We ran RPBE//rev-vdW-DF2 on the surface reaction HCOOH_ads → HCOO_ads + H_ads on Mo(321) with 1.2 × 10¹⁴ cm⁻² of preadsorbed C6H6 (A = 1.67 nm²) (remark: any barrier to entering the layer is left out) and found that its energy of the transition state relative to the gas-phase reactant is -0.16 eV.

We ran RPBE//rev-vdW-DF2 on decomposition of adsorbed SiF3N(CH3)2 to adsorbed N(CH3)2 and adsorbed SiF3 on Co/Si-terminated CoSi2(110) (remark: a lower path, on which other bonds change too, may exist) and found that its energy of the transition state relative to the gas-phase reactant is 1.33 eV.

When the reaction Al(CH3)2Cl* → Al(CH3)2* + Cl* on Al/Ni-terminated NiAl(110) precovered with 1.2 iPr-dad per nm² (1.64 nm² cell, iPr-dad: 1,4-diisopropyl-1,4-diazabutadiene) is calculated with RPBE//rev-vdW-DF2 (remark: the saddle has no imaginary mode on a rigid slab), the energy of the transition state relative to the gas-phase reactant is 0.32 eV.

When HCOOH(ad) → CHOH(ad) + O(ad) on Cp/Ir(211) (Cp precoverage 1.6 × 10¹⁴ cm⁻²) (A = 1.82 nm²) is calculated with r²SCAN+rVV10//rev-vdW-DF2 (remark: the same calculation in rev-vdW-DF2 missed its lab check on clean surfaces' barriers; any barrier to entering the layer is left out), the energy of the transition state relative to the gas-phase reactant is -0.59 eV.

When the reaction Ru(EtCp)(dmpd)* → Ru(cyclo[C(CH2CH3)CCHCHCH])(dmpd)* + H* on Ru(10-15) precovered with 11.8 H per nm² (1.69 nm² cell, dmpd: 2,4-dimethylpentadienyl) is calculated with RPBE//rev-vdW-DF2 (remark: the barrier may be far too high, as the path may not begin at the reactant's lowest pose), the energy of the transition state relative to the gas-phase reactant is 1.51 eV.

We ran r²SCAN+rVV10//rev-vdW-DF2 on the reaction CH3OH* → CH2OH* + H* on Rh(211) precovered with 1.7 (MeCp) per nm² (1.78 nm² cell) (remark: the same calculation in rev-vdW-DF2 missed its lab check on clean surfaces' barriers; the layer has a lower arrangement that the search missed; any barrier to entering the layer is left out; the slab's lower magnetic state isn't used) and found that its energy of the transition state relative to the gas-phase reactant is -0.44 eV.

When dissociation of adsorbed Si2Cl6 into 2 adsorbed SiCl3 on the Si-terminated TaSi2(10-12) surface precovered with 6.5 Br per nm² (A = 1.53 nm²) is calculated with RPBE//rev-vdW-DF2 (remark: the surface itself rearranges; the layer rearranges into a higher form than its reference, and a lower one may exist; further bonds break past the saddle), the energy of the transition state relative to the gas-phase reactant is 5.01 eV and the energy of the transition state less that on the clean surface, both relative to the gas is 3.35 eV.

When the reaction Al(iPr-amd)(CH3)2* → Al(iPr-amd)(CH3)* + CH3* on Al/Cu-terminated η2-CuAl(001) (axes b < c < a) (iPr-amd: N,N'-diisopropylacetamidinate) is calculated with RPBE//rev-vdW-DF2 (remark: the top lies below the separated reactants or products), the energy of the transition state relative to the gas-phase reactant is 0.79 eV.

When the reaction SiH2Cl2* → SiHCl2* + H* on Si-terminated C54-TiSi2(111) precovered with 10.3 CH3 per nm² (1.36 nm² cell) is calculated with r²SCAN+rVV10//rev-vdW-DF2 (remark: the same calculation in rev-vdW-DF2 missed its lab check on clean surfaces' barriers; the layer has a lower arrangement that the search missed; the surface itself rearranges; counts from the reactant's rearranged layer; may include a further rebuilding of the surface; the barrier may be too low, as DFT didn't follow the whole path), the energy of the transition state relative to the gas-phase reactant is 1.65 eV.

When the dissociation of SiH3N(CH3)2* into N(CH3)2* and SiH3* on the Si-terminated NiSi2(111) slab precovered by CH2CHCH2 at 5.2 per nm² (A = 1.15 nm²) is calculated with RPBE//rev-vdW-DF2 (remark: the layer has a lower arrangement that the search missed; the barrier may be too high, as the path starts above the reactants' lowest state; the surface itself rearranges; the search may have missed a lower arrangement of the layer; the path may rise further; only an estimate, as no saddle converged), the energy of the transition state relative to the gas-phase reactant is 3.79 eV.

We ran optB88-vdW//rev-vdW-DF2 on the reaction NiCp(NO)* → Ni(Cp)* + NO* on Ni/Si-terminated NiSi(111) precovered with 2.6 Si per nm² (A = 1.16 nm²) (remark: the same calculation in rev-vdW-DF2 missed its lab check on clean surfaces' barriers) and found that its energy of the transition state relative to the gas-phase reactant is -1.79 eV and its energy of the transition state less that on the clean surface, both relative to the gas is 0.79 eV.

When the reaction Al(EtCp)Cl2* → AlCl2* + (EtCp)* on Al/Ru-terminated RuAl(110) is calculated with rev-vdW-DF2 (remark: this method missed its lab check), the energy of the transition state relative to the gas-phase reactant is -3.07 eV.